Computed values

Crystal, Space group, Case, Method, Remark, Result
adsorbate-free Mo(110), -, "O atom (in C11H10Co2O5; bonded to C) of the adsorbed product of the step CCTBA → CO* + C11H10Co2O5* (CCTBA dissociates at its Co-C bond), areal coverage of 0.89 per square nanometer", r²SCAN on r²SCAN+rVV10 geometries, the product may have lower forms, Bader charge on O in the ground state -1.15 e
monoclinic gallium oxide, -, "Ti_Ga-O_i, charge -1, on the Ga site with 6 O at 1.94 to 2.07 Å, atom: O with 1 Ti at 1.91 Å, 2 Ga at 1.93 Å and 4 O at 2.22 to 2.48 Å, part of the defect", r²SCAN, -, ground-state Bader charge of O -1.19 e
monoclinic hafnium oxide, "P21/c, no. 14", "N_O-Nb_Hf, net charge 0, at the O lattice position having 4 Hf atoms 2.14 to 2.25 Å away", r²SCAN, -, net atomic charge from Bader analysis for one O atom 3.1 Å from the center of the defect -1.27 e; net atomic charge from Bader analysis for one O atom 3.2 Å from the center of the defect -1.29 e; average partial charge from Bader analysis of 2 oxygen atoms 3.3 Å away from the defect center -1.29 e; net atomic charge from Bader analysis for one O atom 3.4 Å from the center of the defect -1.35 e; net atomic charge from Bader analysis for one O atom 3.7 Å from the center of the defect -1.35 e; net atomic charge from Bader analysis for one Hf atom 4.6 Å from the center of the defect 2.65 e
"GaN(0001), with OH on three in four of the top Ga atoms and H2O on the rest", -, "surface O atom (bonded to H and Ga, and to Zn of the adsorbate; donating an H bond to O; level with the adsorbate-free surface's top heavy atom; one of 3 alike) beside the adsorbed product of the step O-H* + ZnEt2 → O-ZnEt* + C2H6, coverage 0.95 per nm²", r²SCAN on r²SCAN+rVV10 geometries, "the slab has an unscreened polarization field; the surface is metastable, as it has a lower form; the product may have lower forms", "Bader charge on O in the ground state -1.31 e; final-state Bader charge of O, including the core-hole charge -0.83 e; full span of initial-state O 1s XPS shifts within the set of like atoms (highest − lowest) 0.25 eV"
MgO with a hydroxylated (111) face carrying bridging OH at an areal density of 13.1 nm⁻², -, "surface O atom (bonded to H and 3 Mg, and to C of the adsorbate; donating an H bond to O; 0.3 Å above the adsorbate-free surface's top heavy atom) beside intact adsorbed CF2, areal coverage of 1.09 per square nanometer", r²SCAN on r²SCAN+rVV10 geometries, "at best metastable, as a reacted form is lower", "Bader charge on O in the ground state -1.33 e; final-state Bader charge of O, including the core-hole charge -0.84 e"
"hydroxylated anatase TiO2(001), with 4.7 terminal OH per nm²", -, "surface O atom (bonded to Ti, and to Ti of the adsorbate; accepting an H bond from O; level with the adsorbate-free surface's top heavy atom; one of 2 alike) beside the adsorbed product of the step O-H* + O-Ti(C5Me5)(OMe)2* → (O)2Ti(C5Me5)(OMe)* + MeOH (earlier: Ti(C5Me5)(OMe)3 binds at O-H and loses OMe as MeOH), coverage 0.78 per nm²", r²SCAN on r²SCAN+rVV10 geometries, the real surface's full reconstruction is left out; the product may have lower forms, "Bader charge on O in the ground state -1.15 e; final-state Bader charge of O, including the core-hole charge -0.73 e"
(101) surface of α-cristobalite SiO2 with a single-silanol density of 4.9 nm⁻², -, "O atom (in H5O3Si2; bonded to O and Si; accepting an H bond from O) of the adsorbed product of the step O-SiH2(SiH3)* + O3 → O-SiH(SiH3)(OOOH)* (earlier: Si3H8 binds at O-H and loses SiH3 as SiH4), areal coverage of 0.61 per square nanometer", r²SCAN on r²SCAN+rVV10 geometries, the product may have lower forms, Bader charge on O in the ground state -0.85 e
cobalt, "P63/mmc, no. 194", "brittle cleavage on a (0001) plane containing an interstitial oxygen layer, 4.78 O atoms/nm² (1 per 4 primitive in-plane cells), charge-neutral supercell, cleavage plane between atomic layers 1.98 Å apart, O in the crystal prior to cleavage", GGA-PBEsol, -, O Bader charge -1.10 e; closest O-Co contact 1.875 Å; local magnetic moment on O 0.12 Bohr magnetons; sheet-normal dilatation 0.24 Å